{"formula": "bare Cu(111) surface", "case": "reaction tBuCOOH → O2CtBu* + H* (by O-H scission; tBuCOOH = pivalic acid), 0.88 nm² cell, gas at 10 Pa", "xc": "transition-state theory on rev-vdW-DF2//r²SCAN+rVV10", "remark": "this method missed its lab check on sticking probabilities; assumes that the H is carried off", "log10 of the net rate per site in s⁻¹, ignoring competing reactions (150 °C)": 0.1, "log10 of the net rate per site in s⁻¹, ignoring competing reactions (250 °C)": 0.1, "log10 of the net rate per site in s⁻¹, ignoring competing reactions (350 °C)": 0.1, "log10 of the net rate per site in s⁻¹, ignoring competing reactions (450 °C)": 0.2}
{"formula": "SiOCH, modeled as methylated amorphous SiO2 with 2.8 Si-CH3 and 1.4 OH per nm²", "case": "reaction acetone → C3H6O(CH3)* (in which the surface's Si-C bond parts, with what it took from the surface in brackets), 1.45 nm² cell, gas at 10 Pa", "xc": "transition-state theory on r²SCAN+rVV10", "remark": "this method missed its lab check on sticking probabilities; one patch of a glass that a learned potential made; the slab may have a lower form; with estimated vibrations", "log10 of the net rate per site in s⁻¹, ignoring competing reactions (150 °C)": -26.7, "log10 of the net rate per site in s⁻¹, ignoring competing reactions (250 °C)": -21.7, "log10 of the net rate per site in s⁻¹, ignoring competing reactions (350 °C)": -18.3, "log10 of the net rate per site in s⁻¹, ignoring competing reactions (450 °C)": -15.8}
{"formula": "a-TiO2 (4.1 OH/nm²) after the reaction O-H* + Ru(EtCp)2 → O-Ru(EtCp)* + EtCpH", "case": "reaction Ru(EtCp)* + H2 → RuH* + EtCpH, 1.46 nm² cell, gas at 10 Pa", "xc": "transition-state theory on rev-vdW-DF2//r²SCAN+rVV10", "remark": "not checked against measurements; a lower path may exist; includes a rearrangement of the surface; one patch of a glass that a learned potential made; other bonds change too; the adsorbed molecule has a nearly broken bond; the saddle may be that of another motion; with estimated vibrations", "log10 of the net rate per site in s⁻¹, ignoring competing reactions (150 °C)": -41.3, "log10 of the net rate per site in s⁻¹, ignoring competing reactions (250 °C)": -32.9, "log10 of the net rate per site in s⁻¹, ignoring competing reactions (350 °C)": -27.2, "log10 of the net rate per site in s⁻¹, ignoring competing reactions (450 °C)": -23.1}
{"formula": "bare W(110) surface", "case": "reaction MoOF4 → MoF4* + O* at a full inhibitor layer of butanethiol (bound by BuSH → C4H9* + S* + ½ H2; 2.7 per nm²), 1.48 nm² cell, gas at 10 Pa", "xc": "transition-state theory on optB88-vdW//r²SCAN+rVV10", "remark": "not checked against measurements; an unconfirmed saddle; the inhibitors move aside, over an unknown barrier; the product can fall back, so it assumes a further step that takes 1 s; with estimated vibrations", "log10 of the net rate per site in s⁻¹, ignoring competing reactions (250 °C)": -2.9, "log10 of the net rate per site in s⁻¹, ignoring competing reactions (400 °C)": -2.1, "log10 of the net rate per site in s⁻¹, ignoring competing reactions (550 °C)": -1.6}